Computed values

We ran ωB97X-D3(BJ) on the gas-phase reaction Ru(C2H5)Cp(CO)2 + cyclo[NHSiH2NHSiH2] → Ru(cyclo[NSiH2NHSiH2])Cp(CO)2 + C2H6 (second reactant: a molecular model of a silazane ring of two Si; surface modeled: silicon nitride) (remark: a structure keeps a stray imaginary mode) and found that its ΔS_rxn at 298 K and 1 bar is -21.9 J/(mol K) and its zero-point vibrational energy contribution to the heat of reaction is -2.0 kJ mol⁻¹.

We ran HISS on an O vacancy near the interface of orthorhombic Hf0.5Zr0.5O2(100) on amorphous SiO2 (0.7 Å into the orthorhombic Hf0.5Zr0.5O2 from interface 1, total charge 0, reaction: the O vacancy + H2 → 2 H on its cations) (remark: one path at one site in one model; the start was held apart, and is no minimum; the H2 is bound to the site; a doubtful saddle; no saddle lies above both ends; more than one step, with one saddle converged; not checked against measurements) and found that its Ea,fwd is 0.00 eV.